First-principles data

- cubic Ce1 N8 Ti7 [Fm-3m]: r2SCAN meta-GGA ΔH_f -1.78 eV atom⁻¹